1. TiCl4/SiHCl3/H2 thermal ALD process for TiSi2 on Si-terminated C54 TiSi2(111), doses: 10 Pa for 2 s then 100 Pa for 10 s then 100 Pa for 10 s, with 5 s purges: a mean-field microkinetic model on optB88-vdW//rev-vdW-DF2 (worse than guessing on published processes) (remark: this model missed its lab check; saturation is unsure, as dense layers rebuild the surface; etching; that may be false, as this functional puts deposition too far uphill; the amount may depend on the film's assumed reach) net Si growth per cycle at 300 °C -10 atoms/nm², net Ti growth per cycle at 300 °C -5.0 atoms/nm², net Si growth per cycle at 400 °C -10 atoms/nm², net Ti growth per cycle at 400 °C -5.0 atoms/nm²